With r2SCAN+rVV10, we obtain for NbK<sub>3</sub>Te<sub>4</sub> in I-43m a mean K Bader volume of 23.4 Å^3, a mean Nb Bader volume of 18.2 Å^3 and a mean Te Bader volume of 53.4 Å^3.